Task: estimate the r2SCAN-D4/SMD//B3LYP-D4 with 12 explicit outer waters result for the aqueous-phase conversion of [Rh(H2O)6]³⁺ to [Rh(C2O4)(H2O)4]⁺ by uptake of C2O4²⁻ and loss of 2 H2O (ligand, in any protonation state: oxalate) (remark: the same calculation in ωB97M-V/SMD missed its lab check; the method's mean absolute error on like measurements is 2.9 log units).
Answer: log10 of the binding constant at 25 °C 16.2

Task: estimate the ωB97M-V/SMD//B3LYP-D4 with 12 explicit outer waters result for the aqueous equilibrium [VO(H2O)5]²⁺ + C4H4O6²⁻ ⇌ [VO(C4H4O6)(H2O)3] + 2 H2O (ligand, in any protonation state: L-tartrate) (remark: this method missed its lab check; the method's mean absolute error on like measurements is 2.5 log units; a structure keeps a stray imaginary mode).
Answer: log10 of the binding constant at 25 °C 8.4 and standard Gibbs energy of reaction at 25 °C -47.7 kJ/mol

Q: What does r2SCAN-D4/SMD//B3LYP-D4 with no outer waters give for the aqueous equilibrium [Pb(C2H3O2)(H2O)3]⁺ + C2H3O2⁻ ⇌ [Pb(C2H3O2)2(H2O)] + 2 H2O (ligand, in any protonation state: acetate) (remark: the same calculation in ωB97M-V/SMD missed its lab check; the method's mean absolute error on like measurements is 10.1 log units)?
A: The log10 of the binding constant at 25 °C is 7.6.

Task: estimate the r2SCAN-D4/SMD//B3LYP-D4 with 12 explicit outer waters result for the aqueous-phase conversion of [Ti(H2O)6]³⁺ to [Ti(C2H6O7P2)(H2O)4]⁺ by uptake of C2H6O7P2²⁻ and loss of 2 H2O (ligand, in any protonation state: 1-hydroxyethane-1,1-diphosphonate) (remark: the same calculation in ωB97M-V/SMD missed its lab check; the method's mean absolute error on like measurements is 2.9 log units).
Answer: log10 of the binding constant at 25 °C 8.4